Compound & Space group & System & Method & Result \\
\hline
Al$_8$Cu$_2$Ni$_2$W$_3$Ru & Fmmm & - & BEEF-vdW & density of states within about 0.4 eV of the Fermi energy 0.522 states/eV per atom \\
SnCuPd$_2$ & P4/mmm & pressure: 4 GPa & DFT (PBEsol) & density of states within about 0.2 eV of the Fermi energy 0.375 states/eV per atom; ⟨v$_F$⟩ 7.163 10⁵ m/s \\
HfZnCuLiS$_4$ & P222 & -2% uniaxial deformation along [010] & r2SCAN meta-GGA & average electron effective mass 0.52 m_e \\
Sb$_2$InSn & P4/mmm & - & DFT (PBEsol) & shear modulus (VRH average) 23.76 GPa; Young's modulus (Voigt–Reuss–Hill average) 62.83 GPa; single-crystal elastic constant C11 92.38 GPa; single-crystal elastic constant C12 64.01 GPa; single-crystal elastic constant C13 19.14 GPa; single-crystal elastic constant C33 141.2 GPa \\